When TiNBr (Pmmn) is calculated with DFT-PBE, the calculated minimum direct band gap is 0.60 eV.
We ran DFT (r2SCAN) on Na2(N3)F (C2/m) and found that its net spin moment is 0.00 μ_B/atom.
When NaLa2MnS5 (I4/mcm) is calculated with DFT (r2SCAN), the net spin moment is 0.44 μ_B/atom.
When InReO₄F₂ (P-1) is calculated with r²SCAN+rVV10, the formation enthalpy is -2.08 eV/atom.